Calculated properties

TASK run on oxygen vacancy near the a-SiO2/a-InGaZnO4 interface (model 2), site with 1 Ga, 1 In and 1 Zn neighbors in amorphous InGaZnO4, 3.4 Å away from interface 2 (remark: one site in one model; includes a wider rearrangement of the stack; a lower structure may be missing; the same calculation in HSE06 missed its lab check) finished: +2/0 CTL referenced to the VBM of amorphous InGaZnO4 = 1.36 eV